DFT results

RuPdPt6Ge4 in Pm, #6 | r2SCAN | DOS within ~0.4 eV of E_F: 0.296 states/eV per atom